Simulation summary

pre-addition complex of MoO2Br2 with NH3 en route to MoO(NH2)(OH)Br2 in the gas phase, singlet by PW6B95-D3(BJ)//ωB97X-D3(BJ) (remark: not checked against measurements) -> enthalpy minus the summed enthalpies of the isolated reactants, all at 298 K -60.8 kJ mol⁻¹
interstitial H near the a-Al2O3/a-InGa3Zn2O8 interface, 0.1 Å into the amorphous InGa3Zn2O8 from interface 2, bonded to 1 O at charge +1, bonded to 1 Ga + 1 In at charge -1 by hybrid DFT (HSE06) (remark: one site in one model) -> integrated spin density in charge state -1 0.00 Bohr magnetons, length of the shortest bond formed by the H atom, with Ga, charge state -1 1.692 Å, intrinsic atomic orbital (IAO) partial charge of H in charge state -1 -0.23 e
*CH3NCH decomposition to *CH3N + *CH over the Si-terminated (021) facet of ZrSi2 (lattice constants c < a < b) by rev-vdW-DF2 (remark: not checked against measurements) -> energy of reaction with all species adsorbed separately -1.04 eV
bare W(110), reaction Ti(NMe2)4 → Ti(NMe2)3* + NMe2* (dissociative adsorption), 1.13 nm² cell by rev-vdW-DF2//r²SCAN+rVV10 (remark: not checked against measurements) -> ΔE_ads before reaction (negative if bound) -3.28 eV, reaction energy with the separated reactants as the zero of energy, to the product -2.97 eV, reaction energy for the lowest-energy site found, from separated reactants to product -3.79 eV
SiCl2F(a) → SiClF(a) + Cl(a) on the Si-terminated (111) face of TiSi2, Strukturbericht C54 by rev-vdW-DF2 (remark: not checked against measurements) -> energy of reaction with all species adsorbed separately 0.14 eV
Mn(CO)5H(s), molecular crystal, space group C2/c, 4 formula units per primitive cell by rev-vdW-DF2 (remark: this method missed its lab check on differences between like compounds; melting and decomposition are ignored; this method overstates metal-organics' vapor pressures, on average over tenfold; this functional's sublimation energies depend on the pseudopotentials) -> log10 of the vapor pressure in Pa at -100 °C -1.6, log10 of the vapor pressure in Pa at -50 °C 2.2, log10 of the vapor pressure in Pa at 0 °C 4.5, log10 of the vapor pressure in Pa at 25 °C 5.4, sublimation point at 1 Torr 222 K
amorphous SiO2 surface bearing 4.1 OH groups per nm², reaction O-H* + SiH3Cl → O-SiH3* + HCl, 1.45 nm² cell by r²SCAN+rVV10 (remark: one patch of a glass that a learned potential made; the reference surface relaxed to a lower form; the slab has a lower form) -> Bader charge of the reacting O atom at the transition state -1.50 e, Bader charge of the reacting H atom at the transition state 0.65 e, Bader charge of the reacting Si atom at the transition state 2.87 e, Bader charge of the reacting Cl atom at the transition state -0.76 e
zinc-blende gallium arsenide, B on the Ga site, in its lowest form at each charge by hybrid DFT (HSE06) -> ΔE_f (q = 0) at a hydrostatic volume change ΔV/V_0 = -1.5% -156 meV, ΔE_f (q = 0) at a hydrostatic volume change ΔV/V_0 = +1.5% 150 meV, formation energy at -2% (001) biaxial strain relative to the unstrained crystal, q = 0 -240 meV, formation energy at +2% (001) biaxial strain relative to the unstrained crystal, q = 0 230 meV, strain-induced shift in formation energy for charge state q = 0, uniaxial stress along [110], ε = -1% -58 meV, strain-induced shift in formation energy for charge state q = 0, uniaxial stress along [110], ε = +1% 57 meV
clean molybdenum (110) surface, MoOCl4 adsorbed on a full inhibitor layer of trimethoxy(propyl)silane (bound by Si(nPr)(OMe)3 → SiC5H13O2* + CH2O* + ½ H2; 2.0 per nm²), less one molecule per cell,, 1.54 nm² cell by optB88-vdW//r²SCAN+rVV10 (remark: not checked against measurements; its electronic state is in doubt) -> adsorption energy for molecular (undissociated) adsorption, negative if favorable -6.20 eV
the gas-phase ion-pair formation e⁻ + GeCl2(thf) → GeCl(thf)⁺ + Cl⁻ + e⁻, thf: tetrahydrofuran by B2GP-PLYP-D3(BJ)//ωB97X-D3(BJ) (remark: not checked against measurements) -> thermodynamic threshold (T = 0 K) 6.46 eV
single Cr atom on freestanding monolayer 1H-WSe2 with one W and three adjacent Se atoms removed from the upper face by HSE06+rVV10 on r²SCAN+rVV10 geometries (remark: not checked against measurements; leaving the opening costs more) -> E_b(top→bottom) through the sheet, referenced to the landing site 0.10 eV, through-sheet diffusion barrier from below, starting at the landing site 0.00 eV
OSG (SiCOH) with two methyl groups per three Si atoms (modeled as Si27C18O45H54), reaction Si-CH3 + CH3OH → Si-OCH3 + CH4 of one molecule with one Si-CH3 bond, at one 1.84 Å bond picked for a low transition state and for a low product, with the attacked Si bonded to 3 O and 1 C, and the leaving C to 3 H and 1 Si at angles of 109°, 112° and 112° to the bond by r²SCAN+rVV10 (remark: the glass is a bond-switching model) -> ZPE correction to the energy of the unreacted molecule next to the bond (relative to the free gas and bare glass) 0.05 eV, zero-point energy correction to the transition-state energy relative to the free gas and the empty glass -0.07 eV, change in zero-point energy on reaction, from the free gas and the empty glass to the reacted glass and the free by-product -0.01 eV